elementary step HCO* + * → CO* + H* on Ru(10-15) by harmonic transition-state theory on RPBE//rev-vdW-DF2 -> log10 of the backward rate constant in s⁻¹ (300 °C, per site at unit coverages) 5.6